First-principles data

r2SCAN+D3(BJ) run on C₂CuN₂Se₂ in C2/m finished: ⟨dNN⟩ (Cu site, 4-fold coordination) = 2.454 Å